r2SCAN meta-GGA predicts that CePaVO6 (space group P-31c) has a states at Fermi level with spin-orbit coupling of 0.97 per eV per atom.

r2SCAN meta-GGA gives RhAu2Zn2 (space group Cmmm) a states at the Fermi level of 0.23 per eV per atom.

r2SCAN meta-GGA gives Fe2CoNiN (space group P4/mmm) a resistivity times mean free path along worst axis of 12.6 ×10⁻¹⁶ Ω m² and a spin polarisation of current of -9 %.

HSE06 hybrid DFT gives Hg(IO3)2 (space group P21) a calculated least direct gap of 4.29 eV, a calculated band gap with spin-orbit coupling of 4.19 eV and a calculated least direct gap with spin-orbit coupling of 4.21 eV.

r2SCAN meta-GGA gives KCa7Si3O12F3 (space group P31c) a field gradient Vzz (F) of 1.94 ×10²¹ V/m² and a field gradient's asymmetry (F) of 0.64.

r2SCAN meta-GGA gives YHfCo10 (space group Pmmm) a volume of 13.3 Å³ per atom.

r2SCAN+U predicts that Li2UO3 (space group Cmmm) has a mean Bader charge (Li) of 0.90 e, a mean Bader charge (U) of 2.51 e and a mean Bader charge (O) of -1.44 e.

r2SCAN+rVV10 gives Rb2Na2BaSb2 (space group R-3m) a nearest neighbours (Na–Sb) of 3.19 Å, a nearest neighbours (Na–Ba) of 3.57 Å and a nearest neighbours (Rb–Rb) of 3.73 Å.

r2SCAN meta-GGA predicts that ordered Sc1.5In0.5N (space group P63/mmc) has a shear modulus of 92.8 GPa, a Young's modulus of 225 GPa, a Poisson ratio of 0.21, a density of 5.08 g/cm³, a hydrostatic bulk modulus of 130 GPa and a universal anisotropy index of 0.07.

r2SCAN+rVV10 predicts that CsScIn2Br6 (space group P21/c) has an electrons per atom (filled shells, Cs 5p) of 6.0, a band centre from the valence band top (filled shells, Cs 5p) of -8.20 eV, an electrons per atom (filled shells, Sc 3d) of 1.5, an electrons per atom (filled shells, In 5s) of 1.9, a band centre from the valence band top (filled shells, In 5s) of -2.67 eV and an electrons per atom (filled shells, In 5p) of 0.9.

r2SCAN+U gives Cr(SO4)F (space group C2/c) an elastic constant (C11) of 246 GPa, an elastic constant (C12) of 34.7 GPa, an elastic constant (C13) of 85.1 GPa, an elastic constant (C22) of 74.9 GPa, an elastic constant (C23) of 25.3 GPa and an elastic constant (C33) of 171 GPa.

r2SCAN meta-GGA predicts that HfTaFe2 (space group P4/mmm) has a unscreened plasma energy of free electrons of 4.08 eV, a lowest plasmon of 20.31 eV, a sunlight absorbed by an opaque piece of 44 %, a daylight through a 10 nm film of 18 %, a width of hyperbolic range of 0.00 eV and a mean interband ε2 from 800 to 2500 nm of 28.

r2SCAN+rVV10 gives Rb2TlTeS (space group P21/m) an electrons per atom (filled shells, Rb 4p) of 6.0, a band centre from the Fermi level (filled shells, Rb 4p) of -11.70 eV, an electrons per atom (filled shells, Tl 6s) of 1.6, a band centre from the Fermi level (filled shells, Tl 6s) of -5.94 eV, an electrons per atom (filled shells, Tl 6p) of 1.6 and an electrons per atom (filled shells, Te 5s) of 1.8.

r2SCAN meta-GGA predicts that La3RhO7 (space group Cmcm) has a log moment slope with log volume of 0.02 and a hydrostatic bulk modulus of 116 GPa.

r2SCAN+U predicts that Rb2V4O9 (space group P42/m) has a mean Bader charge (Rb) of 0.90 e, a mean Bader charge (V) of 2.09 e and a mean Bader charge (O) of -1.13 e.

r2SCAN meta-GGA predicts that Ca3LaZn4 (space group P4/mmm) has a shear modulus of 26.3 GPa, a Young's modulus of 64.7 GPa, a Poisson ratio of 0.23, a density of 4.33 g/cm³, a hydrostatic bulk modulus of 39.9 GPa and a universal anisotropy index of 0.30.

r2SCAN meta-GGA predicts that Mg2Cu2Si (space group C2/c) has a field gradient Vzz (Mg) of -0.64 ×10²¹ V/m², a field gradient's asymmetry (Mg) of 0.43, a quadrupole coupling size (Mg) of 3.08 MHz, a highest NQR line (Mg) of 0.894 MHz, a field gradient Vzz (Cu) of 4.55 ×10²¹ V/m² and a field gradient's asymmetry (Cu) of 0.55.

r2SCAN meta-GGA predicts that La2Au3Ge5 (space group Ibam) has an energy of formation of -0.55 eV per atom.

r2SCAN meta-GGA gives Mg2Pd5GeSi2 (space group P4/mbm) a colour CIELAB (L*) of 81, a colour CIELAB (a*) of -1, a colour CIELAB (b*) of 12 and a colour CIELAB (C*) of 12.

r2SCAN meta-GGA predicts that Sr2Cu3Zn (space group Fmmm) has a unscreened plasma energy of free electrons of 5.02 eV, a least unscreened plasma energy over polarisations of 4.07 eV, a lowest plasmon of 6.40 eV, a plasmonic quality −ε1/ε2 at 633 nm of 0.87, a sunlight absorbed by an opaque piece of 34 % and a daylight through a 10 nm film of 42 %.

r2SCAN meta-GGA gives Tb3Ni13B2 (space group P6/mmm) a states at the Fermi level per eV per atom of its element (Tb 5d) of 0.27, a states at the Fermi level per eV per atom of its element (Ni 3d) of 0.52 and a states at the Fermi level per eV per atom of its element (B 2p) of 0.18.

r2SCAN meta-GGA predicts that Co4Al13 (space group C2/m) has an absorption of a small sphere in water (400 to 700 nm) of 9.2 μm²/μm³ and an absorption of a small sphere in water (700 to 1350 nm) of 4.0 μm²/μm³.

HSE06 hybrid DFT predicts that K2MgZr2S6 (space group C2/m) has a calculated band gap of 2.48 eV.

HSE06 hybrid DFT gives C11H15Cl6NO3 (space group P21) a calculated band gap of 5.31 eV.